- adsorbed CHC layer on Sc/Si-terminated ScSi(010) (lattice constants c < a < b), 1.16 nm² surface supercell: r2SCAN+rVV10//rev-vdW-DF2 (remark: not checked against measurements; the surface itself rearranges; at best metastable in rev-vdW-DF2; lies above a mixture of thinner and denser layers in rev-vdW-DF2) mean formation energy per adsorbate at 8.6 per nm², against CH₄(g) and H₂(g) 3.93 eV
- CH₃O overlayer on Ru(101̄1), 0.93 nm² surface supercell: rev-vdW-DF2 ΔEf per adsorbate at θ = 1.1 nm⁻² (ref. CH₄(g), H₂O(g), H₂(g)) 0.07 eV, ΔEf per adsorbate at θ = 3.2 nm⁻² (ref. CH₄(g), H₂O(g), H₂(g)) 0.27 eV, ΔEf per adsorbate at θ = 4.3 nm⁻² (ref. CH₄(g), H₂O(g), H₂(g)) 0.33 eV, ΔEf per adsorbate at θ = 6.5 nm⁻² (ref. CH₄(g), H₂O(g), H₂(g)) 0.36 eV, ΔEf per adsorbate at θ = 7.6 nm⁻² (ref. CH₄(g), H₂O(g), H₂(g)) 0.44 eV, ΔEf per adsorbate at θ = 8.6 nm⁻² (ref. CH₄(g), H₂O(g), H₂(g)) 0.51 eV
- adsorbed layer of Cl atoms on Mo(321), 1.11 nm² surface supercell: optB88-vdW//rev-vdW-DF2 (remark: a forced packing, past saturation) ΔEf per adsorbate at 16.2 nm^-2 vs. Cl₂(g), mean -1.64 eV
- NH on Si-terminated t-MoSi₂(112), 1.24 nm² surface supercell: rev-vdW-DF2 (remark: not checked against measurements; the surface itself rearranges; at best metastable in rev-vdW-DF2; a forced packing, past saturation) mean formation energy per adsorbate at 17.7 per nm², against NH₃(g) and H₂(g) 0.09 eV, mean formation energy per adsorbate at 19.4 per nm², against NH₃(g) and H₂(g) 0.40 eV
- an adlayer of atomic I on Al/Sc-terminated Al3Sc(111), 1.16 nm² cell: rev-vdW-DF2 (remark: not checked against measurements) ΔEf per adsorbate at 6.0 nm^-2 vs. I2(g), mean -1.75 eV, ΔEf per adsorbate at 6.9 nm^-2 vs. I2(g), mean -1.68 eV, ΔEf per adsorbate at 7.7 nm^-2 vs. I2(g), mean -1.51 eV
- Ti adatom overlayer on N/Ti-terminated TiN(100), 1.07 nm² surface supercell: rev-vdW-DF2 (remark: not checked against measurements; lies above a mixture of thinner and denser layers in rev-vdW-DF2; the program warned about an electronic state) mean formation energy per adsorbate under Ti-rich conditions (μ_Ti of the bulk solid) at 7.5 nm⁻² 0.53 eV, mean formation energy per adsorbate under Ti-rich conditions (μ_Ti of the bulk solid) at 13.0 nm⁻² 0.17 eV
- adsorbed layer of OH on Si-terminated NbSi₂(101̄2), 1.53 nm² surface supercell: RPBE//rev-vdW-DF2 (remark: not checked against measurements; the surface itself rearranges; at best metastable in rev-vdW-DF2; lies above a mixture of thinner and denser layers in rev-vdW-DF2; may be far too high, as forms that rebuild the surface were set aside) mean formation energy per adsorbate at 15.6 per nm², against H₂O(g) and H₂(g) -0.45 eV
- adlayer of SiH on Si-terminated PtSi(011) (axes b < a < c), 1.58 nm² surface supercell: optB88-vdW//rev-vdW-DF2 (remark: not checked against measurements; the surface itself rearranges; a forced packing, past saturation) mean formation energy per adsorbate at 12.7 per nm², against SiH₄(g) and H₂(g) 0.02 eV
- an adlayer of atomic H on Al/Ir-terminated IrAl(110), 1.02 nm² cell: RPBE//rev-vdW-DF2 (remark: not checked against measurements) ΔEf per adsorbate at 1.0 nm^-2 vs. H₂(g), mean -0.52 eV, ΔEf per adsorbate at 3.9 nm^-2 vs. H₂(g), mean -0.58 eV, ΔEf per adsorbate at 5.9 nm^-2 vs. H₂(g), mean -0.55 eV, ΔEf per adsorbate at 7.8 nm^-2 vs. H₂(g), mean -0.53 eV, ΔEf per adsorbate at 11.7 nm^-2 vs. H₂(g), mean -0.49 eV, ΔEf per adsorbate at 13.7 nm^-2 vs. H₂(g), mean -0.47 eV
- CH₃O overlayer on Ir(211), 1.09 nm² surface supercell: r2SCAN+rVV10//rev-vdW-DF2 ΔEf per adsorbate at θ = 0.9 nm⁻² (ref. CH₄(g), H₂O(g), H₂(g)) 0.21 eV, ΔEf per adsorbate at θ = 1.8 nm⁻² (ref. CH₄(g), H₂O(g), H₂(g)) 0.24 eV, ΔEf per adsorbate at θ = 3.7 nm⁻² (ref. CH₄(g), H₂O(g), H₂(g)) 0.41 eV, ΔEf per adsorbate at θ = 5.5 nm⁻² (ref. CH₄(g), H₂O(g), H₂(g)) 0.59 eV, ΔEf per adsorbate at θ = 7.3 nm⁻² (ref. CH₄(g), H₂O(g), H₂(g)) 0.75 eV, ΔEf per adsorbate at θ = 8.2 nm⁻² (ref. CH₄(g), H₂O(g), H₂(g)) 0.79 eV
- O overlayer of adatoms on Si-terminated Mo₃Si(110), 1.35 nm² surface supercell: r2SCAN+rVV10//rev-vdW-DF2 (remark: not checked against measurements; lies above a mixture of thinner and denser layers in rev-vdW-DF2) ΔEf per adsorbate at 3.0 nm^-2 vs. O₂(g), mean -3.27 eV, ΔEf per adsorbate at 5.9 nm^-2 vs. O₂(g), mean -3.31 eV, ΔEf per adsorbate at 8.9 nm^-2 vs. O₂(g), mean -3.32 eV
- adsorbed OH on the Ru/Si-terminated (110) surface of CsCl-type RuSi, 0.97 nm² surface supercell: rev-vdW-DF2 (remark: not checked against measurements; at best metastable in rev-vdW-DF2; lies above a mixture of thinner and denser layers in rev-vdW-DF2) mean formation energy per adsorbate at 12.3 per nm², against H₂O(g) and H₂(g) -0.34 eV
- adlayer of Me-amd on Co/Si-terminated CoSi₂(110), 1.21 nm² cell, Me-amd: N,N'-dimethylacetamidinate: r2SCAN+rVV10//rev-vdW-DF2 (remark: not checked against measurements; the surface itself rearranges; a forced packing, past saturation) ΔEf per adsorbate at θ = 4.1 nm⁻² (ref. CH₄(g), NH₃(g), H₂(g)) 4.17 eV
- adlayer of atomic Si on Si-terminated C49-TiSi2(021) (axes a < c < b), 1.36 nm² surface supercell: RPBE//rev-vdW-DF2 (remark: not checked against measurements; at best metastable in rev-vdW-DF2) mean formation energy per adsorbate at 14.7 per nm², against SiH₄(g) and H₂(g) 0.06 eV, mean formation energy per adsorbate at 18.4 per nm², against SiH₄(g) and H₂(g) 0.24 eV
- Al/Co-terminated CoAl(110) with an adlayer of F atoms, 0.91 nm² surface supercell: r2SCAN+rVV10//rev-vdW-DF2 (remark: not checked against measurements; the surface itself rearranges; at best metastable in rev-vdW-DF2; the energy of spin polarization is rev-vdW-DF2's; the slab's lower magnetic state isn't used) ΔEf per adsorbate at 15.4 nm^-2 vs. F₂(g), mean -3.83 eV
- an adlayer of NiCp on Ni/Si-terminated NiSi(010) (axes b < a < c), 1.16 nm² cell: r2SCAN+rVV10//rev-vdW-DF2 (remark: not checked against measurements) E_f per adsorbate at 0.9 nm⁻² (average, referenced to Ni(s), CH₄(g) and H₂(g)) 4.46 eV, E_f per adsorbate at 1.7 nm⁻² (average, referenced to Ni(s), CH₄(g) and H₂(g)) 4.74 eV, E_f per adsorbate at 2.6 nm⁻² (average, referenced to Ni(s), CH₄(g) and H₂(g)) 4.88 eV
- adlayer of iPr-amd on Ni(111), 1.32 nm² cell, iPr-amd: N,N'-diisopropylacetamidinate: r2SCAN+rVV10//rev-vdW-DF2 (remark: not checked against measurements) ΔEf per adsorbate at θ = 0.8 nm⁻² (ref. CH₄(g), NH₃(g), H₂(g)) 5.82 eV, ΔEf per adsorbate at θ = 1.5 nm⁻² (ref. CH₄(g), NH₃(g), H₂(g)) 5.98 eV
- adlayer of atomic N on Mo/N-terminated β-Mo2N(001), 1.08 nm² surface supercell: optB88-vdW//rev-vdW-DF2 (remark: not checked against measurements; the surface itself rearranges) ΔEf per adsorbate at 9.3 nm^-2 vs. N₂(g), mean -1.03 eV
- Hf/N-terminated HfN(100) with an adlayer of O atoms, 1.03 nm² surface supercell: RPBE//rev-vdW-DF2 (remark: not checked against measurements; the program warned about an electronic state) ΔEf per adsorbate at 1.0 nm^-2 vs. O₂(g), mean -3.21 eV
- SiCl overlayer on Co(0001), 0.85 nm² surface supercell: optB88-vdW//rev-vdW-DF2 (remark: not checked against measurements; lies above a mixture of thinner and denser layers in rev-vdW-DF2) ΔEf per adsorbate at θ = 3.5 nm⁻² (ref. SiH₄(g), HCl(g), H₂(g)) -1.99 eV
- adlayer of iPr-amd on Co/Si-terminated CoSi(100), 1.56 nm² cell, iPr-amd: N,N'-diisopropylacetamidinate: r2SCAN+rVV10//rev-vdW-DF2 (remark: not checked against measurements; a forced packing, past saturation; the slab's lower magnetic state isn't used) ΔEf per adsorbate at θ = 2.6 nm⁻² (ref. CH₄(g), NH₃(g), H₂(g)) 6.88 eV
- N-terminated ε-TaN(101̄1) with an adsorbed layer of CH₃C, 1.12 nm² surface supercell: optB88-vdW//rev-vdW-DF2 (remark: not checked against measurements; the surface itself rearranges) mean formation energy per adsorbate at 10.7 per nm², against CH₄(g) and H₂(g) 2.30 eV
- NH/Ti₅Si₃(0001), Si/Ti-terminated surface, 1.44 nm² surface supercell: optB88-vdW//rev-vdW-DF2 (remark: not checked against measurements; the surface itself rearranges; its magnetic state may differ from rev-vdW-DF2's; the program warned about an electronic state) mean formation energy per adsorbate at 12.5 per nm², against NH₃(g) and H₂(g) -0.72 eV, mean formation energy per adsorbate at 14.6 per nm², against NH₃(g) and H₂(g) -0.65 eV
- an adlayer of acac on Si-terminated IrSi(011) (axes b < a < c), 1.57 nm² cell, acac: acetylacetonate: rev-vdW-DF2 (remark: not checked against measurements) ΔEf per adsorbate at θ = 0.6 nm⁻² (ref. CH₄(g), H₂O(g), H₂(g)) 3.46 eV, ΔEf per adsorbate at θ = 1.3 nm⁻² (ref. CH₄(g), H₂O(g), H₂(g)) 3.43 eV, ΔEf per adsorbate at θ = 1.9 nm⁻² (ref. CH₄(g), H₂O(g), H₂(g)) 3.48 eV, ΔEf per adsorbate at θ = 2.5 nm⁻² (ref. CH₄(g), H₂O(g), H₂(g)) 3.55 eV, ΔEf per adsorbate at θ = 3.2 nm⁻² (ref. CH₄(g), H₂O(g), H₂(g)) 3.99 eV, ΔEf per adsorbate at θ = 5.1 nm⁻² (ref. CH₄(g), H₂O(g), H₂(g)) 4.74 eV